r2SCAN+rVV10 run on TiCu9In2 (R-3m), Pb substituting for In, 1 in 8 (remark: doubtful) finished: substitutional energy = 0.82 eV